DFT results

Crystal	Symmetry	System	Functional	Remark	Result
YScO3	P63/mmc	+1.6% uniaxial strain along [1-100]	PBE	-	strain energy 1.782 meV atom⁻¹; σ (uniaxial, tension positive) 2.726 GPa
InGaAlN₃	P3m1	+2.4% strain applied along the [0001] axis	PET-MAD-S 1.6 (machine-learned potential)	-	strain energy 6.624 meV atom⁻¹; σ (uniaxial, tension positive) 7.239 GPa
IrCu3Al8	C222	+1% biaxial strain in the (001) plane	MACE-MPA-0 (machine-learned potential)	-	strain energy 1.897 meV atom⁻¹; avg. in-plane stress (+ = tension) 1.960 GPa
MnSiN₂	Pna2₁	biaxially strained by +3.6% in the (001) plane	PBEsol	doubtful	strain energy 24.24 meV atom⁻¹
Sn₇Ge₃Si₂	P3m1	-1.6% strain applied along the [11̄00] axis	PBE	-	strain energy 0.825 meV atom⁻¹; σ (uniaxial, tension positive) -0.740 GPa
Ni4MnCu3	I4/mmm	+1.5% biaxial strain in the (001) plane	MACE-MPA-0 (machine-learned potential)	-	strain energy 2.581 meV atom⁻¹; avg. in-plane stress (+ = tension) 2.274 GPa
ZrMnAuIn	P4mm	biaxially strained by +3% in the (110) plane	PBE	doubtful	strain energy 15.85 meV atom⁻¹
Pt₃TeSe₅	P3m1	biaxially strained by +1.5% in the (0001) plane	PBE+D3(BJ)	-	strain energy 5.071 meV atom⁻¹; avg. in-plane stress (+ = tension) 2.678 GPa
w-AlN	-	+2.4% axial strain along [112̄0] at fixed cross-section	PET-OMAD-S (machine-learned potential)	-	strain energy 6.660 meV atom⁻¹; σ (uniaxial, tension positive) 8.299 GPa
AuAlSb4O12	P2/m	+0.8% biaxial strain in the (010) plane	PBE	-	strain energy 0.811 meV atom⁻¹; avg. in-plane stress (+ = tension) 1.280 GPa
TiVFe₂	P4/mmm	+2% (001) biaxial strain, out-of-plane dimension fixed	MACE-MPA-0 (machine-learned potential)	-	strain energy 10.34 meV atom⁻¹; avg. in-plane stress (+ = tension) 6.513 GPa
InGa₂N₃	I4̄m2	biaxially strained by -2% in the (001) plane	PBEsol	-	strain energy 7.093 meV atom⁻¹; avg. in-plane stress (+ = tension) -4.505 GPa
Rb₂WO₄	C2/m	biaxially strained by +1.5% in the (001) plane	PET-MAD-S 1.6+D3(BJ) (machine-learned potential)	-	strain energy 1.719 meV atom⁻¹; avg. in-plane stress (+ = tension) 0.882 GPa
LiNbO3-type ZnSnO3	R3c	+1% uniaxial strain along [11-20]	rigid-ion Morse (force field)	-	strain energy 0.844 meV atom⁻¹; σ (uniaxial, tension positive) 2.488 GPa
Ba₈As₄OH₂	I4/mmm	+0.5% strain applied along the [001] axis	PBEsol	-	strain energy 0.172 meV atom⁻¹; σ (uniaxial, tension positive) 0.371 GPa
Mg2AuAg	Fm-3m	+3% biaxial strain in the (111) plane, other dimensions held	LDA	doubtful	strain energy 18.25 meV atom⁻¹
Zr₂Al₃C₄	P6₃/mmc	biaxially strained by -1% in the (112̄0) plane	SevenNet-l3i5 (machine-learned potential)	-	strain energy 2.838 meV atom⁻¹; avg. in-plane stress (+ = tension) -3.786 GPa
TiSiC₂	P6₃mc	-1.5% strain applied along the [11̄00] axis	SevenNet-l3i5 (machine-learned potential)	-	strain energy 1.592 meV atom⁻¹; σ (uniaxial, tension positive) -2.833 GPa
SnGeSiSe6	P2	+1.6% biaxial strain in the (100) plane	MACE-MPA-0 (machine-learned potential)	-	strain energy 2.296 meV atom⁻¹; avg. in-plane stress (+ = tension) 0.585 GPa
HfZrTiN₃	P3m1	biaxially strained by +1.5% in the (0001) plane	PET-MAD-S 1.6 (machine-learned potential)	-	strain energy 5.824 meV atom⁻¹; avg. in-plane stress (+ = tension) 5.532 GPa
ordered Ge₀.₆₂₅Si₀.₃₇₅	P3m1	-3.6% axial strain along [0001] at fixed cross-section	PET-OMat-S (machine-learned potential)	-	strain energy 14.87 meV atom⁻¹; σ (uniaxial, tension positive) -5.986 GPa
Si₆Ge₃CSn₂	Cm	biaxially strained by -2.25% in the (001) plane	PET-MAD-S 1.6 (machine-learned potential)	-	strain energy 10.83 meV atom⁻¹; avg. in-plane stress (+ = tension) -3.674 GPa
ordered In₀.₅Ga₀.₂₅Al₀.₂₅As	Pm	biaxially strained by +1% in the (001) plane	SevenNet-0 (machine-learned potential)	-	strain energy 1.435 meV atom⁻¹; avg. in-plane stress (+ = tension) 0.859 GPa
Ta2PdS6	-	sheet, +0.8% biaxial strain in its plane	CHGNet 0.3.0 (machine-learned potential)	-	strain energy 0.878 meV atom⁻¹; mean normal membrane stress (tension positive) 0.486 N/m
AlBN₂	R3m	biaxially strained by -2% in the (0001) plane	SevenNet-l3i5 (machine-learned potential)	-	strain energy 11.88 meV atom⁻¹; avg. in-plane stress (+ = tension) -11.63 GPa
Cs₂LiIrC₆N₆	Fm3̄m	+3.6% (001) biaxial strain, out-of-plane dimension fixed	LDA	-	strain energy 11.99 meV atom⁻¹; avg. in-plane stress (+ = tension) 2.516 GPa
AuCuSn₈	C222	-0.8% strain applied along the [010] axis	vdW-DF-cx	-	strain energy 0.220 meV atom⁻¹; σ (uniaxial, tension positive) -0.401 GPa
BiSbTe₃	-	freestanding sheet, +3.2% equibiaxial in-plane strain	PBEsol	-	strain energy 13.68 meV atom⁻¹; mean normal membrane stress (tension positive) 2.121 N/m
GeSi₂N₄	P2₁/m	+1.5% shear deformation between [010] and [100]	PET-OMat-S (machine-learned potential)	-	strain energy 0.661 meV atom⁻¹; shearing stress 1.213 GPa
ordered AlAs₀.₅Sb₀.₅	R3m	biaxially strained by -1% in the (112̄0) plane	PET-OMAD-S (machine-learned potential)	-	strain energy 1.820 meV atom⁻¹; avg. in-plane stress (+ = tension) -1.151 GPa
ordered Mo₀.₇₅W₀.₂₅Se₂	Pmm2	biaxially strained by +0.75% in the (010) plane	CHGNet 0.3.0+D3(BJ) (machine-learned potential)	-	strain energy 1.230 meV atom⁻¹; avg. in-plane stress (+ = tension) 1.298 GPa
La₂Si₂O₇	Fd3̄m	-1.6% strain applied along the [001] axis	r2SCAN+rVV10	-	strain energy 2.048 meV atom⁻¹; σ (uniaxial, tension positive) -3.613 GPa